{"formula": "reaction Ir(EtCp)(chd)(g) + 26 H2O(g) → Ir(s) + 13 CO2(g) + 69/2 H2(g)", "case": "chd: 1,3-cyclohexadiene", "xc": "ωB97M-V with measured sublimation enthalpies", "remark": "this method missed its lab check", "reaction enthalpy at 298 K [eV]": 10.92}